Crystal	Space group	Functional	Magnetic moment per atom [Bohr magnetons per atom]
CoLa5Sb2	Pbam, orthorhombic	r2SCAN+rVV10	0.00